Ga3P2As in I-4m2 / DFT-PBEsol (remark: without LO-TO splitting) / maximum zone-center phonon frequency (no LO-TO splitting) 362 cm-1
D022 TiAl3 in I4/mmm, at 9 GPa / DFT-PBE (remark: without LO-TO splitting) / maximum zone-center phonon frequency (no LO-TO splitting) 381 cm-1
GaBP2 in P3m1 / MACE-MPA-0+D3(BJ) (machine-learned potential) (remark: without LO-TO splitting) / maximum zone-center phonon frequency (no LO-TO splitting) 545 cm-1
tungsten molybdenum silicide (WMoSi) in F-43m / PET-OMat-S (machine-learned potential) (remark: without LO-TO splitting) / maximum zone-center phonon frequency (no LO-TO splitting) 243 cm-1
scandium indium gallium nitride (ScInGaN3) in P3m1 / DFT-PBEsol (remark: without LO-TO splitting) / maximum zone-center phonon frequency (no LO-TO splitting) 619 cm-1
platinum tin oxide (PtSnO2) in R-3m / PET-OMat-S (machine-learned potential) (remark: without LO-TO splitting) / maximum zone-center phonon frequency (no LO-TO splitting) 477 cm-1
tetragonal PdO in P42/mmc, at 10 GPa / RPBE (remark: without LO-TO splitting) / maximum zone-center phonon frequency (no LO-TO splitting) 593 cm-1; vs lab value: PdO (P42/mmc) at ambient pressure: highest zone-centre phonon = 651 cm⁻¹ (B1g, highest of Raman-active modes only, Raman scattering)
PdTe2 in P-3m1, +1.2% biaxial strain in the (0001) plane / DFT-PBEsol (remark: without LO-TO splitting) / maximum zone-center phonon frequency (no LO-TO splitting) 180 cm-1